DFT results

formula & case & functional & remark & result \\
\hline
Si substituting for Al at the Σ5 (310)[001] symmetric tilt grain boundary in RuAl with the CsCl structure & Al substitutional site, 2.5 Å off the boundary plane, 1 solute/0.84 nm² & DFT (r2SCAN) & not checked against measurements & segregation energy from a substitutional site in bulk RuAl (negative if bound) -0.28 eV \\
an isolated pair of neutral As and Hf atoms & lowest electronic state found, classical scattering by the repulsive part of the potential, by centre-of-mass energy & scalar-relativistic ωB97M-V & not checked against measurements & momentum-transfer cross section (at 100 eV) 4.68 Å²; momentum-transfer cross section (at 300 eV) 2.98 Å²; momentum-transfer cross section (at 1000 eV) 1.68 Å²; momentum-transfer cross section (at 3000 eV) 0.942 Å² \\
the reaction NH2* + O* → NH* + OH* on Si-terminated tetragonal WSi2(112) & - & harmonic transition-state theory on optB88-vdW//rev-vdW-DF2 & the same calculation in rev-vdW-DF2 missed its lab check on barriers; the surface itself rearranges & log10 of the forward rate constant in s⁻¹ (200 °C, per site at unit coverages) 0.2; log10 of the forward rate constant in s⁻¹ (300 °C, per site at unit coverages) 2.2; log10 of the forward rate constant in s⁻¹ (400 °C, per site at unit coverages) 3.7 \\
SiH3(NiPr2) adsorbed on hydroxylated wurtzite ZnO(10-10), with 3.0 terminal OH, 3.0 bridging OH and 3.0 H2O per nm² & coverage 0.75 per nm², intact & HSE06-D3//r2SCAN+rVV10 & not checked against measurements; at best metastable, as a reacted form is lower in r2SCAN+rVV10 & adsorption energy (negative if bound) -0.65 eV \\
gaseous MoCl2(NMe2)⁺ & triplet, cation of: dichloro(dimethylamido)molybdenum & ωB97X-D3(BJ) & - & Hirshfeld charge on the Mo atom 0.79 e; Hirshfeld charge on each Cl atom -0.06 e; Hirshfeld charge on the dimethylamido ligand 0.33 e; Hirshfeld spin population on the Mo atom 1.91; Hirshfeld spin population on each Cl atom 0.10; Hirshfeld spin population on the dimethylamido ligand -0.12 \\
wurtzite GaN & Ga-site vacancy complexed with H at an interstitial site, total spin moment of 2 μB in the 0 charge state and 1 μB in the -1 charge state & DD-r2SCAN & the spin is unsure & mass-weighted displacement ΔQ between the charge states (0/-1) 1.83 amu^½ Å; largest displacement of an atom between the charge states (0/-1) 0.15 Å \\
sinoite (Si$_2$N$_2$O) & Ti dopant on a Si site, charge -1, spin 1/2, about C1 symmetry, nucleus: Si with 1 O at 1.63 Å and 3 N at 1.67 to 1.74 Å, 3.01 Å from the atom with the most spin & hybrid DFT (HSE06) & the isotropic part lacks core polarization & principal ²⁹Si hyperfine value (smallest in size) -29.2 MHz; principal ²⁹Si hyperfine value (middle in size) -29.7 MHz; principal ²⁹Si hyperfine value (largest in size) -34.0 MHz \\
wurtzite AlN (10$\bar{1}$0) slab model (space group P63mc, 5 cation layers, no substrate) & pristine surface & r2SCAN on r2SCAN+rVV10 geometries & not checked against measurements & surface energy (mean of both faces) 2.44 J/m2; energy relative to the bulk wurtzite (P63mc) phase 469.2 meV per cation; magnitude of the difference between its faces' vacuum levels 0.00 eV \\